1. a-SiO2 surface at a coverage of 4.1 OH/nm², band of the O-H stretch of hydrogen-bonded OH bonded to Si (one mode per cell) at the reacting site before the step O-H* + O-Hf(NEtMe)3* → (O)2Hf(NEtMe)2* + HNEtMe (earlier: Hf(NEtMe)4 binds at O-H and loses NEtMe as HNEtMe), cell area 1.5 nm²: r²SCAN+rVV10 (remark: such values missed their lab check in r2SCAN+rVV10; one small patch, and a learned potential made the glass; rough for a hydrogen-bonded group) anharmonic frequency (Morse estimate) 2778 cm⁻¹